crystal; space group; system; functional; remark; result
Ru/Ag(100), single adatom at a close-packed step; -; -; RPBE; "the same calculation in r2SCAN+rVV10 missed its lab check on metal adatoms; the adatom is metastable, as it's lower once it enters or rearranges the surface"; E_ads(step foot) relative to the gas-phase atom (negative = exothermic) -2.669 eV
fluorinated In2O3(111) surface of the bixbyite phase at a F coverage of 3.4 nm⁻²; -; reaction In(dmae)* + 2 F* → In vacancy + InF2(dmae)(g) (dmae = 2-dimethylaminoethoxide) at a top In atom (originally bonded to 3 O and 3 F), 1.78 nm² cell; HSE06-D3(BJ)//r²SCAN+rVV10; not checked against measurements; energy required for desorption of the etch product 6.05 eV
N-incorporated SiO2 on the polar surfaces of 4H-SiC; -; "Si atom (bonded to 3 C at 1.87 to 1.90 Å; 3.2 Å from the defect's centre; 0.8 Å into the 4H-SiC from the interface at the Si face (0001) of 4H-SiC) at an O vacancy with added H (charge 0; spin moment 1 μB; 1.6 Å into the amorphous SiO2 from the interface at the Si face (0001) of 4H-SiC) in a stack"; r²SCAN ΔSCF on HSE06 geometries; "atoms' shifts narrowly missed their lab check; one small model of the interface; the mean of any spin-split line; a lower structure may be missing; the frozen core made Si's shifts 12% too large in test molecules"; defect-induced shift in the Si 2p binding energy of the same atom -0.73 eV
amorphous In-Ga-Zn oxide (In:Ga:Zn = 1:1:4); -; "Zn atom (neighbours O at 1.96, 2.04, 2.04 and 2.50 Å; H at 1.68 Å; nearest metal Zn at 2.94 Å; 1.68 Å from the defect) at an O vacancy holding two H (charge 0; as two H on metals; the missing O was bonded to 2 In and 2 Zn; nearest metals In at 2.0 Å, Zn at 2.1 Å, Zn at 2.2 Å, In at 2.9 Å and Ga at 3.1 Å)"; HSE06 ΔSCF on r²SCAN geometries; "not checked against measurements; a learned potential made the glass"; Zn 2p XPS binding energy shift vs. the mean over Zn atoms in the defect-free film 0.34 eV
α-cristobalite SiO2(101) with 4.9 single silanols per nm²; -; "reaction O-GeH3* + O3 → O-GeH2(OOOH)* (oxidant's insertion; following O-H* + Ge2H6 → O-GeH3* + GeH4; the grafted Ge is bonded to one O of the surface; GeH3 = germyl), 1.63 nm² cell"; r²SCAN+rVV10; -; "Bader net atomic charge on the reacting Ge atom, transition state 1.61 e; Bader net atomic charge on the reacting H atom, transition state -0.12 e"
amorphous silicon oxycarbide with 9% C and no H (modelled as Si42C10O64); -; reaction Si-C + H2S → Si-SH + H-C of one molecule with one Si-C bond, mean over 3 typical bonds; r²SCAN on r²SCAN+rVV10 geometries; "barely checked against measurements; the glass is a bond-switching model; probably about 0.2 eV too low, to judge by coupled cluster on molecules; many such bonds gave no path"; "transition state energy ETS (referenced to the free gas and pristine glass) 3.04 eV; barrier to reaction from the molecule's energetically most favourable state beside the bond 3.19 eV"
In-Ga-Zn oxide (amorphous, 4:1:1 metal atomic ratio); -; "O atom (bonded to 4 In; 2.67 Å from the defect) at an O vacancy holding one H (charge -1; as H on metal; the missing O was bonded to 4 In; nearest metals In at 1.8 Å, In at 2.1 Å, In at 2.5 Å, In at 2.5 Å and Ga at 3.4 Å)"; HSE06 on r²SCAN geometries; "such values missed their lab check; a learned potential made the glass; it may ionize in a larger cell; metals trap two of the electrons, and in HSE06 such forms are almost never as stable as charge +1; the sign means little, as η is near 1"; nuclear quadrupole coupling constant C_Q of ¹⁷O -1.76 MHz
gas-phase abstraction Rh(EtCp)(CO)2 + F → Rh(cyclo[C(CHCH3)CHCHCHCH])(CO)2 + HF; -; -; PBE0-D3(BJ)//ωB97X-D3(BJ); the same calculation in ωB97M-V missed its lab check on transition metals' reaction enthalpies; ΔH_rxn at 298 K -198.7 kJ mol⁻¹
a-In-Ga-O (cation ratio In:Ga = 1:2); -; "In atom (bonded to 6 O; to 7 O without the defect; 2.28 Å from the defect) at an O vacancy (charge +2; the missing O was bonded to 3 In and 1 Ga; nearest metals Ga at 2.3 Å, In at 2.3 Å, In at 2.4 Å, In at 2.7 Å and Ga at 2.9 Å)"; DFT (r2SCAN); "not checked against measurements; a learned potential made the glass; without the cell's charged background, about 0.2 eV higher per unit of positive charge; with the core hole its sign may differ"; "ΔEB(In 1s, initial state) with respect to the pristine-film In average 0.03 eV; initial-state In 1s core-level shift (CLS) from the same atom's binding energy in the pristine structure 0.05 eV"
aqueous cleavage of the Si-O bond of the silicon oxynitride cluster model Si(NH2)2(OH)-OSiH3 by HF with HCl; -; 3 further explicit waters, etchant at 1 mol/L, its parts already together, associative path; LC-ωPBE-D3(BJ)/SMD//B3LYP-D4; "this method missed its lab check; probably overstates the barrier, as another protonated group would leave first; another path, with a much lower barrier, may be taken instead"; "maximum Gibbs energy rise from the reactants or any minimum to a later transition state at 25 °C 33.7 kJ mol⁻¹; lg(k/s⁻¹) per bond from Eyring theory at 25 °C and c(preassociated etchant) = 1 mol/L 6.9"
zinc-blende GaSb; -; Zn atom occupying a Ga lattice site, in its lowest form at each charge; DD-r²SCAN; not checked against measurements; "relaxation volume in charge state -1 with the Fermi level at the valence band maximum -2.7 Å3; ΔV_rel (q = -1, EF = EC) -26.0 Å3; gradient of formation energy against tensile biaxial strain, (001) plane, charge -1, p-type limit (EF at VBM) 11 meV/%; dE_f/dε (uniaxial stress ∥ [110], tensile ε > 0, q = -1, EF = E_VBM) 5 meV/%"
interstitially incorporated Zn in amorphous Zr2Al2O7; -; charge +2, mean over cells; HSE06 on r²SCAN geometries; "not checked against measurements; a learned potential made the glass; a lower path may be missing"; Em (10 Å, from lowest-energy site) 2.37 eV
Si-O bond-breaking step in the wet etch of Si(OH)3-OHf(OH)3 (cluster model of Hf silicate) by aqueous F⁻; -; 3 further explicit waters, etchant at 1 mol/L, associative path; ωB97M-V/C-PCM//B3LYP-D4; "this method missed its lab check; the metal has fewer neighbors than in many solids, so may react far more easily than its film; the metal may hold too few waters; forms with a further bridge, which can be much lower, were left out"; "maximum Gibbs energy rise from the reactants or any minimum to a later transition state at 25 °C 64.9 kJ mol⁻¹; log10 of the per-bond transition state theory rate in s⁻¹ at 25 °C in 1 M etchant 1.4"
bare 4H-SiC(11-20); -; "surface Si atom (bonded to H and 3 C; level with the adsorbate-free surface's top heavy atom) beside reacted SiH4 (split into SiH3 (on C) and H (on Si)), coverage 0.93 per nm²"; r²SCAN on r²SCAN+rVV10 geometries; other products may be lower; "ground-state q_Bader(Si) 2.73 e; Bader charge of Si with the core hole (hole charge included) 1.77 e"
NbSi2; P6222; Fe atom occupying a Si lattice site; PBEsol on r²SCAN geometries; not checked against measurements; heat of solution of iron (references: bulk Fe and bulk Si) 1.76 eV
α-Al2O3; R-3c; Tc atom occupying an Al lattice site, net spin 1 μB at charge +3 and 2 μB at charge +2; hybrid DFT (HSE06); such values missed their lab check; "reorganisation energy λ for q = +3, starting at the q = +2 equilibrium geometry 1.03 eV; Huang–Rhys factor S for relaxation in charge state +3 from the geometry of charge state +2 13; 1D effective phonon energy ħΩ, charge +3, +3/+2 CCD 68 meV; reorganisation energy λ for q = +2, starting at the q = +3 equilibrium geometry 1.09 eV; Huang–Rhys factor S for relaxation in charge state +2 from the geometry of charge state +3 14; 1D effective phonon energy ħΩ, charge +2, +3/+2 CCD 69 meV"